{"formula": "ZrIrSi", "sg": "Pnma", "xc": "linear response in PBEsol", "λep": 0.57}
{"formula": "Ca3P4Pd4", "sg": "No. 47", "xc": "linear response in PBEsol", "λep": 0.38}